Simulation summary

compound & method & remark & dissociation energy at 0 K [eV] \\
\hline
gas-phase dissociation LaCl3(SMe2)⁺ → LaCl2(SMe2)⁺ + Cl & ωB97M-V//ωB97X-D3(BJ) & not checked against measurements & 1.74 \\